hexagonal C1 W1 [No. 187], WC-type, (112̄0)[0001] shear, other stress components relaxed by DFT (r2SCAN) -> minimum phonon frequency over q-points commensurate with a small supercell at a shear strain of 17.5% (excluding acoustic modes at Γ, imaginary given as negative) 1.97 THz
baddeleyite (ZrO₂), Ag_{Zr} center, charge +2, spin 1/2, about C1 symmetry, nucleus: Ag with 6 O at 1.96 to 2.10 Å, part of the defect, 2.87 Å from the atom with the most spin by r2SCAN on HSE06 geometries (remark: a lower, rearranged state exists) -> spin density integrated over the atom's Voronoi cell -0.004 electrons